First-principles data

[r²SCAN+rVV10] HfO2:Ba (Pca2₁, 6.25% cation-site substitution, 3.12% of O sites vacant for charge balance), (111) film, 0% epitaxial strain, one Hf30Ba2O62 SQS supercell: ⟨Z*⟩ of Ba = 2.86 e, ⟨Z*⟩ of Hf = 5.16 e, ⟨Z*⟩ of O = -2.59 e